According to r²SCAN with half a core hole, an O atom (neighbours Ga at 1.82 Å (which has 4 O), In at 2.08 Å (5 O), In at 2.13 Å (5 O); 2.39 Å from the defect) at an O vacancy (charge +2; the missing O was bonded to 4 In; nearest metals In at 2.4 Å, In at 2.5 Å, In at 2.6 Å, In at 3.1 Å and In at 3.2 Å) in In-Ga-O in the amorphous phase (In:Ga at. ratio 3:1) (broadened by 1 eV, energy scale aligned to the experimental peak of ZnO) (remark: not checked against measurements; a learned potential made the glass; includes a lasting rearrangement of the glass) has an absolute height of the 1st of 3 peaks in the oxygen K-edge absorption spectrum of 1.17 Mb, an O K-edge XAS peak cross-section (peak 2 of 3) of 0.72 Mb and an O K-edge XANES intensity at the top of peak 3 of 3 (as a cross section) of 0.64 Mb.
At the LAK + Boltzmann transport with a constant mean free path level, NbPtSi (Pnma) (r2SCAN structure, axes b < a < c) (remark: the same calculation in r2SCAN missed its lab check) shows an apparent carrier conc. n_Hall at 295 K (from magnitude of avg. R_H) of 1.93 ×10²² cm⁻³ and a Hall mobility at 295 K normalized to a 1 nm mean free path of 1.61 cm2/V·s.